{"formula": "Mg6ZnIn2", "sg": "P-62m", "case": "(10-10) surface, 21.0 Å film", "xc": "HSE06", "work function [eV]": 3.9}
{"formula": "tin disulfide", "sg": "R-3m", "case": "2D sheet, 3 monolayers", "xc": "TASK", "average electron effective mass [mₑ]": 0.40}
{"formula": "Ti5Si3", "sg": "P63/mcm", "case": "Nb substituting for Ti (8-fold site), 1 in 20", "xc": "r²SCAN-L", "remark": "doubtful: it includes the strain energy of another functional's geometry", "substitution energy [eV]": 0.3}
{"formula": "ordered Sn0.5Ge0.5Se2", "sg": "P21/m", "case": "2D sheet, 2 monolayers", "xc": "rev-vdW-DF2", "conduction band minimum below the vacuum level [eV]": 5.9}
{"formula": "intermetallic Pt2CuAl", "sg": "P4/mmm", "case": "Ag_Cu, substituted fraction x = 1/8", "xc": "SevenNet-l3i5 (machine-learned potential)", "substitution energy [eV]": 0.9}
{"formula": "ordered Ta0.75Nb0.25Pt2", "sg": "Immm", "xc": "HSE06", "near-Fermi-level density of states (DOS, window half-width ≈ 0.4 eV) [states/eV per atom]": 0.304}
{"formula": "magnesium nitride", "sg": "R-3c", "xc": "HSE06", "E_f [eV atom⁻¹]": -0.7, "expt.": "Mg3N2 (Ia-3): formation enthalpy -461.1 kJ/mol, or -0.9558 eV/atom (298 K)"}
{"formula": "LaInOSe2", "sg": "P4/nmm", "case": "(100) surface, 8.2 Å film", "xc": "HSE06", "mean distance to the closest neighbouring atom [Å]": 2.428, "extent of the slab's atomic coordinates along the surface normal [Å]": 7.526, "shortest interatomic distance [Å]": 2.214}
{"formula": "intermetallic Y3Au2Zn", "sg": "P4/mmm", "case": "(110) facet, thickness t = 12.6 Å", "xc": "r2SCAN", "E_surf [J m-2]": 1.1}
{"formula": "WC-type zirconium monotelluride", "case": "Ca_Zr, 12.5% Ca substitution", "xc": "r2SCAN", "near-Fermi-level density of states (DOS, window half-width ≈ 0.4 eV) [states/eV per atom]": 0.542}
{"formula": "Ta3B2 (tantalum boride)", "sg": "P4/mbm", "case": "P_B, substituted fraction x = 1/12", "xc": "TASK", "near-Fermi-level density of states (DOS, window half-width ≈ 0.4 eV) [states/eV per atom]": 0.221}
{"formula": "Rh2CoSe6", "sg": "C2/m", "case": "(110) surface, 10.7 Å film", "xc": "r2SCAN", "E_surf [J m-2]": 1.1}
{"formula": "SrLaAgSe3 (strontium lanthanum silver selenide)", "sg": "P21/m", "case": "(100) facet, thickness t = 7.6 Å", "xc": "PBEsol", "IP [eV]": 5.0}
{"formula": "AuAlClBr3", "case": "I_Br (site 2 of 3) in a sheet, substituted fraction x = 1/18", "xc": "LDA", "remark": "doubtful", "conduction band minimum below the vacuum level [eV]": 3.8}
{"formula": "ordered Ba0.5Sr0.5PtIn2", "sg": "P-1", "xc": "r2SCAN", "near-Fermi-level density of states (DOS, window half-width ≈ 0.4 eV) [states/eV per atom]": 0.394}
{"formula": "PdP2S6", "sg": "C2", "case": "2D sheet, 2 monolayers", "xc": "r²SCAN+D3(BJ)", "IP [eV]": 6.4}